Simulation summary

formula; symmetry; system; functional; remark; result
O vacancy with added NH near the interface of amorphous ZrO₂ on amorphous Al₂O₃; -; d_int = 0.1 Å (in a-Al₂O₃, from interface #1); DFT (r2SCAN); "one site in one model; the same calculation in HSE06 missed its lab check"; (+2/0) charge transition level above the VBM of amorphous ZrO₂ 0.83 eV
a-In–Ga–Zn–O with cation ratio In:Ga:Zn = 3:2:1; -; "In atom (bonded to 5 O; 2.59 Å from the defect) at an O vacancy (charge +2; the missing O was bonded to 4 In; nearest metals In at 2.3 Å, In at 2.4 Å, In at 2.6 Å, In at 2.7 Å and Ga at 3.3 Å)"; HSE06 on r²SCAN geometries; "such values missed their lab check, which had only other elements; a learned potential made the glass; the structure isn't a minimum in HSE06"; ¹¹⁵In quadrupolar coupling constant C_Q 189 MHz
amorphous In-Ga-Zn oxide (In:Ga:Zn = 3:1:1); -; "O atom (bonded to 2 In and 1 Ga; to 3 In and 1 Ga without the defect; 1.82 Å from the defect) at interstitial H (charge -1; as a hydroxyl; nearest metals Ga at 2.5 Å, In at 2.7 Å, Ga at 2.7 Å, In at 2.9 Å and Ga at 3.1 Å)"; HSE06 on r²SCAN geometries; "such values missed their lab check; a learned potential made the glass; it may ionize in a larger cell; metals trap two of the electrons, and in HSE06 such forms are almost never as stable as charge +1; includes a lasting rearrangement of the glass"; ¹⁷O quadrupole coupling C_Q (eQV_zz/h) -3.54 MHz
CH3I adsorbed on Sc/Si-terminated ScSi(010) (axes c < a < b); -; -; rev-vdW-DF2; -; "ΔZPE_ads -0.01 eV; Bader net charge Q_ads -0.27 e; adsorption-induced work function shift Δφ for a surface area of 1.16 nm² per adsorbate -0.16 eV; largest harmonic frequency of the adsorbed species 3105 cm⁻¹"
ordered Mg₀.₇₅Cd₀.₂₅Te; P-43m, no. 215; substitutional rhodium impurity at the magnesium site (Rh(Mg)), alloy with ordered site occupancies; hybrid DFT (HSE06); "spin-orbit coupling matters here, and is left out; less sure for a partly filled d or f shell; the host's gap may be too narrow"; "(+/0) level relative to the valence band maximum 0.38 eV; (+/0) level's depth below the conduction band minimum 2.37 eV; (0/−) level relative to the valence band maximum 1.75 eV; (0/−) level's depth below the conduction band minimum 1.00 eV"
hexagonal La2O3; P-3m1; C on O's site, charge 0, spin 1, on the O site with 6 La at a mean 2.73 Å, about C2h symmetry, nucleus: La with 6 O at 2.34 to 2.76 Å and 1 C at 2.79 Å, 2.79 Å from the atom with the most spin, mean of 4 alike; PBEsol on HSE06 geometries; the isotropic part lacks core polarization; "isotropic hyperfine constant a_iso of ¹³⁹La 37.8 MHz; anisotropic ¹³⁹La hyperfine coupling constant b (A∥ = a + 2b) 14.2 MHz"
wurtzite ZnO:Ce with 2.08% cation-site substitution and 2.08% of cation sites vacant for charge compensation; -; fully relaxed, single Zn₄₆CeO₄₈ SQS; r²SCAN+rVV10; -; "mean qB(Zn) 1.29 e; mean qB(Ce) 2.34 e; mean qB(O) -1.28 e"
Fe_Te point defect in suspended monolayer 2H-MoTe₂; -; -; hybrid DFT (HSE06); "a hybrid suits the metal reservoir poorly; not checked against measurements"; neutral formation energy from bcc Fe and solid Te 2.65 eV
a-In–Ga–Zn–O with cation ratio In:Ga:Zn = 1:3:2; -; "O atom (of a hydroxyl; neighbours Zn at 1.95 Å (which has 5 O), In at 2.10 Å (6 O); H at 0.983 Å; 0.98 Å from the defect) at interstitial H (charge +1; as a hydroxyl; nearest metals Zn at 2.3 Å, In at 2.6 Å, Ga at 2.8 Å, Zn at 2.9 Å and Ga at 2.9 Å)"; LAK ΔSCF on r²SCAN geometries; "a learned potential made the glass; includes a lasting rearrangement of the glass; without the cell's charged background, about 0.2 eV higher per unit of positive charge"; O 1s core-level shift (CLS) from the mean O binding energy in the pristine film 0.73 eV
α-cristobalite SiO₂(101) surface with 4.9 single silanols/nm²; -; etch step (*NH)Si(CH3)3 + HCl(g) → *NH2 + SiCl(CH3)3(g) (HCl breaking the last Si-N back bond), computational cell spanning 1.63 nm² in the surface plane; HSE06-D3(BJ)//r²SCAN+rVV10; the saddle covers only a later part of the step; calculated electronic gap of the thin slab model at the TS geometry, counting surface states 6.06 eV
Sc diffusion in Ru (bulk); -; -; RPBE; the same calculation in r2SCAN missed its lab check; Em of the substitutional Sc–Ru vacancy pair 2.15 eV
reaction Rh(EtCp)(cod)* → Rh(cyclo[CH2CH2CHCHCH2CHCHCH])(EtCp)* + H* on Rh(111) precovered with 7.6 O per nm²; -; 1.57 nm² cell, cod: 1,5-cyclooctadiene; rev-vdW-DF2; "this method missed its lab check on clean surfaces' barriers; the layer has a lower arrangement that the search missed; the layer rearranges into a higher form than its reference, and a lower one may exist; the search may have missed a lower arrangement of the layer; any barrier to entering the layer is left out"; transition-state level on the energy profile, with the gas-phase reactant as zero -0.46 eV
reaction in which HF₂⁻, accompanied by NH₄⁺, splits the Si–N bond of the silicon nitride model fragment SiH(OH)₂-NHSiH₃ in an aqueous medium; -; explicit solvation by 3 extra waters, 1 molar etchant in preassociated form, associative channel; ωB97M-V/SMD//B3LYP-D4; this method missed its lab check; "electronic energy of the reactant complex relative to the isolated reactants -48.9 kJ/mol; electronic energy of transition state 1 (silicon–fluorine bond formation) referenced to the infinitely separated reactants -20.5 kJ/mol; ΔE_elec of the first intermediate (adduct) vs. separated reactants -37.0 kJ/mol; relative electronic energy of TS2 (H transfer, separated reactants as zero) -23.6 kJ/mol; ΔE_elec of INT2 (adduct) vs. separated reactants -81.4 kJ/mol; electronic energy of the third transition state (Si–N bond breaking) with respect to the separated reactants -66.7 kJ/mol"
amorphous indium zinc oxide with an atomic In:Zn ratio of 2:1; -; "O atom (bonded to 1 In and 3 Zn; 3.53 Å from the defect) at interstitial H (charge +1; as a hydroxyl; nearest metals Zn at 2.4 Å, Zn at 2.5 Å, In at 2.6 Å, Zn at 2.6 Å and Zn at 3.0 Å)"; DFT (r2SCAN); "such values missed their lab check; a learned potential made the glass"; "¹⁷O quadrupole coupling C_Q (eQV_zz/h) 1.85 MHz; quadrupole asymmetry parameter η 0.80"
hydrolysis of the Al–P bond in the AlP cluster model Al(OH)₂(H₂O)-PH₂ by H2O in aqueous solution; -; extra explicit H2O: 3, medium: pure water, reaction: hydrolysis; ωB97M-V/SMD//B3LYP-D4; "this method missed its lab check; includes the metal's uptake of water; the metal may hold too few waters"; "electronic energy of the reactant complex relative to the isolated reactants -63.3 kJ/mol; electronic energy of the transition state relative to the separated reactants (Al-P breaks and H transfer) -14.8 kJ/mol; relative electronic energy of the product complex (separated reactants set to zero) -123.3 kJ/mol"
surface reaction CN* → C* + N* over the Al-terminated (10-11) plane of Ni₂Al₃; -; -; harmonic transition-state theory on rev-vdW-DF2; this method missed its lab check on barriers; "log₁₀ of the forward rate constant kf (s⁻¹) at 200 °C -4.9; log₁₀ of the forward rate constant kf (s⁻¹) at 300 °C -1.8; log₁₀ of the forward rate constant kf (s⁻¹) at 400 °C 0.4; log10 of the backward rate constant in site⁻¹ s⁻¹ at 300 °C and unit coverages -18.2"